Simulation summary

[Boltzmann equation in r²SCAN+rVV10] CdAl₄As₄Se (R3m, rhombohedral), temperature: 600: average lattice thermal conductivity at 600 K from the Boltzmann transport equation with r2SCAN = 6.62 W/(m·K), lowest directional κL at 600 K (r2SCAN, phonon BTE) = 2.30 W/(m·K), ratio of maximum to minimum directional lattice thermal conductivity at 600 K from the Boltzmann transport equation with the r2SCAN functional = 3.82, mean relative spectral width of the phonon modes at 600 K from Boltzmann transport theory at the r²SCAN level = 1.60 %, fractional contribution of intermode tunnelling to κph at T = 600 K from the phonon Boltzmann equation in r2SCAN = 2.00 %
[Boltzmann equation in r²SCAN] MgCdSn₂As₄ (I4̄, tetragonal), temperature: 600: average lattice thermal conductivity at 600 K from the Boltzmann transport equation with r2SCAN = 3.76 W/(m·K), lowest directional κL at 600 K (r2SCAN, phonon BTE) = 3.69 W/(m·K), ratio of maximum to minimum directional lattice thermal conductivity at 600 K from the Boltzmann transport equation with the r2SCAN functional = 1.03, mean relative spectral width of the phonon modes at 600 K from Boltzmann transport theory at the r²SCAN level = 2.37 %